Computed values

hybrid DFT (HSE06) run on tetragonal zinc germanium diarsenide in I-42d, tetragonal, on the lattice of ZnGeP2 finished: computed smallest valence-to-conduction band gap at the same k-point = 1.555 eV; vs expt.: unstrained ZnGeAs2 (chalcopyrite, I-42d): band gap = 1.15 eV (300 K)
MEAM (force field) run on tetragonal FeNb5 in P4/mmm, tetragonal finished: bulk modulus B0 = 174 GPa
DFT (PBEsol) run on tetragonal CuAg2SbSe4 in I-42m, tetragonal finished: second-order elastic constant C33 = 75.43 GPa, second-order elastic constant C44 = 21.00 GPa, ν_VRH = 0.393, aggregate compressional wave velocity VP = 3.618 km s⁻¹, transverse wave speed cT in a polycrystalline solid = 1.522 km s⁻¹, Debye temperature from elastic wave velocities = 175.3 K
SCAN+rVV10 run on CaB2HfO6 in R-3c finished: V/N = 11 Å³ per atom
DFT (LDA) run on tetragonal SnCo2Mn in P4/mmm, tetragonal finished: net magnetization = 1.2 μ_B/atom; vs expt.: SnCo2Mn (phase not stated): saturation moment per atom = 1.26 μB (5 K, SQUID magnetometry)
DFT (r2SCAN) run on triclinic Ga2InAlS4Se2 in P1, triclinic finished: conduction-band effective mass = 0.24 m₀
DFT (LDA) run on orthorhombic ZnKCsSiTe4 in I222, orthorhombic finished: conduction-band effective mass = 0.32 m₀
PET-OMat-S+D3(BJ) (machine-learned potential) run on monoclinic Al4InSb5 in Cm, monoclinic (remark: without LO-TO splitting) finished: maximum zone-center phonon frequency (no LO-TO splitting) = 320 1/cm